Calculated properties

Within DFT (r2SCAN), LiHgAsO₄ (#63) (remark: the crystal is unstable) is found to have an O₂ release energy of 0.11 eV per molecule.